Computed values

* AlN (space group P6$_3$mc, No. 186), periodically ordered alloy containing 1 Y_Al per 4 Al lattice sites, wurtzite phase, neutral Al$_3$YN$_4$ cell with P3m1 symmetry, Y ordered in complete (0001) layers, under uniaxial tensile stress along [0001]: r2SCAN (remark: the cell distorts with no load, and only one orientation of that was followed; a plane has slipped, so the cell is no longer wurtzite) length of the most stretched Al–N bond at 12.5% tensile strain 2.056 angstrom, length of the most stretched Al–N bond at 13.8% tensile strain 2.083 angstrom, length of the most stretched Al–N bond at 15% tensile strain 2.108 angstrom, length of the most stretched Al–N bond at 16.2% tensile strain 2.131 angstrom, length of the most stretched Al–N bond at 17.5% tensile strain 2.137 angstrom